Within r²SCAN+rVV10, the reaction [C8H20NSi]* + Hf(NMe2)4 → NMe2* + [C8H20NSi]Hf(NMe2)3* (Hf(NMe2)4 = tetrakis(dimethylamido)hafnium) at a full inhibitor layer of butyl(dimethylamino)dimethylsilane (bound by SiMe2(nBu)(NMe2) → SiC8H20N* + ½ H2; 2.0 per nm²), less one molecule per cell, on clean W(110) (surface cell area 1.48 nm²) (remark: not checked against measurements) is found to have an E(adsorbed products) − E(separated reactants) of -0.42 eV. Within r²SCAN+rVV10//rev-vdW-DF2, the decomposition of surface-bound cyclopentadienyl into an adsorbed CCHCHCHCH ring and one hydrogen adatom on the aluminum-terminated (110) face of Al$_3$Ti (remark: not checked against measurements) is found to have a reaction energy for separately adsorbed reactants and products of 0.49 eV. Within optB88-vdW//rev-vdW-DF2, the reaction MoO(PhEt)* → MoO* + PhEt* on Mo(110) (PhEt: ethylbenzene) (remark: this method puts whole depositions too far uphill) is found to have a reaction energy for separately adsorbed reactants and products of 0.25 eV. The reaction SiMe2(nBu)(NMe2) → SiC8H21N(H)* (in which the surface's O-H bond parts, with what it took from the surface in brackets; SiMe2(nBu)(NMe2) = butyl(dimethylamino)dimethylsilane) on amorphous SiO$_2$ with 4.1 OH/nm² (surface cell area 1.45 nm²) was studied in optB88-vdW//r²SCAN+rVV10 (remark: not checked against measurements; one patch of a glass that a learned potential made; the slab has a lower form), where its E(adsorbed products) − E(separated reactants) equals -1.85 eV. Within rev-vdW-DF2, the reaction cyclo[CH(SiI2)CHCHCHCH]* → (Cp)* + SiI2* on Si-terminated NbSi2(10-12) (remark: not checked against measurements; a bond is so stretched that an adsorbate may be little more than its pieces; the surface itself rearranges) is found to have a reaction energy for separately adsorbed reactants and products of 0.43 eV. Within r²SCAN+rVV10, the reaction [C4H9S]* + HfI4 → I* + [C4H9S]HfI3 at a full inhibitor layer of butanethiol (bound by BuSH + OH* → C4H9S* + H2O; 3.3 per nm²), less one molecule per cell, on amorphous HfO2 with 6.7 OH per nm² (1.19 nm² cell) (remark: not checked against measurements; in the adsorbed product the ligand only bridges to the surface; one patch of a glass that a learned potential made) is found to have an E(adsorbed products) − E(separated reactants) of -1.50 eV. the decomposition of SiCH2CHCH2* into CH2CHCH2* and Si* over Ni/Si-terminated NiSi(111) was studied in r²SCAN+rVV10//rev-vdW-DF2 (remark: not checked against measurements; a pose that displaces a surface atom is lower), where its reaction energy for separately adsorbed reactants and products equals -0.93 eV. loss of one H atom from adsorbed CH$_2$NH to the surface, forming CH$_2$N* and H*, on Al-terminated RuAl(100) was studied in r²SCAN+rVV10//rev-vdW-DF2 (remark: not checked against measurements), where its reaction energy for separately adsorbed reactants and products equals 0.42 eV. The reaction tBuCOOH → O2CtBu* + H* (by O-H scission; tBuCOOH = pivalic acid) on amorphous Al2O3 with 7.2 OH per nm² (1.11 nm² cell) was studied in optB88-vdW//r²SCAN+rVV10 (remark: not checked against measurements; one patch of a glass that a learned potential made; the slab has a lower form), where its reaction energy to the adsorbed products relative to the separated reactants (annealed surface) equals -1.67 eV. Within rev-vdW-DF2//r²SCAN+rVV10, the reaction H* + H* → H2(g) (recombinative desorption) at neighbouring atoms of two dimers in one row (Si-H and Si-H) on H-covered Si(001)-2×1, strained by −1.5% in its plane (2.29 nm² cell) (remark: not checked against measurements) is found to have an energy change of reaction, final state = separated products of 2.26 eV, a reaction energy with products still adsorbed of 2.18 eV and an energy required to desorb the gaseous product of 0.09 eV. Within optB88-vdW//rev-vdW-DF2, the reaction RhF2* → RhF* + F* on Al/Rh-terminated RhAl(110) (remark: this method puts whole depositions too far uphill) is found to have a reaction energy for separately adsorbed reactants and products of 0.19 eV. The reaction Si-H* + AsH3 → Si-AsH2* + H2 on Si0.5Ge0.5(100)-(2×1), with one H on each dimer atom (1.22 nm² cell) was studied in optB88-vdW//r²SCAN+rVV10 (remark: not checked against measurements; one random arrangement of the alloy), where its E(adsorbed products) − E(separated reactants) equals -0.52 eV, its ΔE$_{rxn}$ (separated reactants → separated products) equals -0.48 eV and its energy of desorption of the volatile product equals 0.04 eV.